formula & space group & system & method & remark & result \\
\hline
rhombohedral Ti₄WAl₂C₃ & R3m & neutral Al-on-W antisite defect, supercell size: 40 atoms & LDA & - & near-Fermi-level density of states (DOS, window half-width ≈ 0.4 eV) 0.369 states/eV per atom \\
rhombohedral Nb₂Mn₃Pt & R-3m & Zn-for-Pt substitution, on 1 of 4 sublattice sites & HSE06 & - & near-Fermi-level density of states (DOS, window half-width ≈ 0.4 eV) 0.629 states/eV per atom \\
CuAu-type NiPt & - & Cd-for-Pt substitution, 6.25% Cd-doped & vdW-DF-cx+SOC & - & near-Fermi-level density of states (DOS, window half-width ≈ 0.4 eV) 1.553 states/eV per atom; largest orbital moment magnitude on any atom 0.078 Bohr magnetons \\
rhombohedral Na₂AgPbCl₆ & R3 & F-for-Cl substitution (site 2 of 2), on 1 of 24 sublattice sites & r2SCAN & doubtful: the cells may differ in a second way, such as a distortion that only some of them made, so their differences needn't come from the stated change & near-Fermi-level density of states (DOS, window half-width ≈ 0.4 eV) 0.254 states/eV per atom \\
Sr2Ni2SbAsN & P1 & - & r2SCAN+rVV10 & - & near-Fermi-level density of states (DOS, window half-width ≈ 0.4 eV) 0.568 states/eV per atom \\
D019 Mn3Ga & P63/mmc & Fe substituting for Ga, 1 in 6 & AM05 & not the ground state & near-Fermi-level density of states (DOS, window half-width ≈ 0.4 eV) 1.139 states/eV per atom; near-EF spin polarization -18.11 %; total spin moment per cell 62.11 Bohr magnetons; max. atomic spin moment ms 3.253 Bohr magnetons \\
LuCo3 & C2/m & Ni substituting for Co (site 2 of 3), 1 in 27 & r2SCAN & - & near-Fermi-level density of states (DOS, window half-width ≈ 0.4 eV) 0.828 states/eV per atom; near-EF spin polarization -56.16 %; total spin moment per cell 36.75 Bohr magnetons; max. atomic spin moment ms 1.834 Bohr magnetons \\
CuMn2S4 & Fd-3m & - & GAM & - & near-Fermi-level density of states (DOS, window half-width ≈ 0.4 eV) 0.495 states/eV per atom; near-EF spin polarization 36.43 %; max. atomic spin moment ms 3.467 Bohr magnetons \\
monoclinic HfPTe & C2/m & neutral interstitial P, supercell size: 30 atoms & GAM & - & near-Fermi-level density of states (DOS, window half-width ≈ 0.4 eV) 0.276 states/eV per atom \\
tetragonal CsRu₂As₂ & I4/mmm & neutral O interstitial, supercell size: 25 atoms & N12 & - & near-Fermi-level density of states (DOS, window half-width ≈ 0.4 eV) 0.688 states/eV per atom \\
YPd2Si2 & I4/mmm & Pt substituting for Pd, 25% Pt & rSCAN & - & near-Fermi-level density of states (DOS, window half-width ≈ 0.4 eV) 0.475 states/eV per atom \\
monoclinic Zr₂Ta₃Ge₄ & P2₁/c & - & PBEsol & - & near-Fermi-level density of states (DOS, window half-width ≈ 0.4 eV) 0.364 states/eV per atom; G_Hill 102.9 GPa; Young's modulus (Voigt–Reuss–Hill average) 258.6 GPa; Hill-averaged Poisson ratio 0.256; polycrystalline longitudinal elastic wave velocity vl 5.348 km/s; transverse acoustic velocity vT in polycrystalline form 3.063 km/s \\
NbW5Mo2 & I4/mmm & neutral W vacancy (next to 8 W), 32-atom cell & HSE06 & - & near-Fermi-level density of states (DOS, window half-width ≈ 0.4 eV) 0.409 states/eV per atom \\
tetragonal Hf₃Ir₅B₂ & P4/mbm & Co-for-Ir substitution (4-fold site), on 1 of 20 sublattice sites & r2SCAN & - & near-Fermi-level density of states (DOS, window half-width ≈ 0.4 eV) 0.284 states/eV per atom \\
trigonal VW₂CN₂ & P3m1 & neutral vacancy on the C sublattice, supercell size: 24 atoms & r2SCAN & - & near-Fermi-level density of states (DOS, window half-width ≈ 0.4 eV) 0.370 states/eV per atom \\
tetragonal NbPt₆In & P4/mmm & - & HSE06 & - & near-Fermi-level density of states (DOS, window half-width ≈ 0.4 eV) 0.201 states/eV per atom \\
tetragonal ScZrBi & I4/mmm & Nb-for-Zr substitution, on 1 of 10 sublattice sites & HSE06 & - & near-Fermi-level density of states (DOS, window half-width ≈ 0.4 eV) 0.742 states/eV per atom \\
orthorhombic Mn & Cmcm & neutral B interstitial, supercell size: 24 atoms & HSE06 & - & near-Fermi-level density of states (DOS, window half-width ≈ 0.4 eV) 0.724 states/eV per atom \\
trigonal SrPtIn & P31m & Sn-for-In substitution, on 1 of 9 sublattice sites & r2SCAN+SOC & - & near-Fermi-level density of states (DOS, window half-width ≈ 0.4 eV) 0.476 states/eV per atom \\
CoAlSi & P21/m & neutral Si-on-Co antisite, 36-atom cell & LDA & - & near-Fermi-level density of states (DOS, window half-width ≈ 0.4 eV) 0.424 states/eV per atom \\
Zr5Pb3Se & P63/mcm & - & HISS & - & near-Fermi-level density of states (DOS, window half-width ≈ 0.4 eV) 0.332 states/eV per atom \\
orthorhombic NbWS₃Te & Pmm2 & - & HSE06 & - & near-Fermi-level density of states (DOS, window half-width ≈ 0.4 eV) 0.282 states/eV per atom \\
cubic Cu₃BiO₄ & Pm-3n & - & PBEsol & - & near-Fermi-level density of states (DOS, window half-width ≈ 0.4 eV) 0.410 states/eV per atom \\
gray tin (Sn) & - & substitutional Rh impurity, on 1 of 32 sublattice sites & SOGGA & - & near-Fermi-level density of states (DOS, window half-width ≈ 0.4 eV) 0.241 states/eV per atom \\